r²SCAN+rVV10 run on monoclinic In3Al3SiS8 in C2 finished: compression modulus = 27 GPa
DFT-LDA run on orthorhombic Nb5MoC6 in Cmcm finished: compression modulus = 342 GPa
r2SCAN meta-GGA run on trigonal RhAuBi2 in P-3m1 finished: compression modulus = 96 GPa
r2SCAN meta-GGA run on Ni6Sn5 in C2/c finished: compression modulus = 134 GPa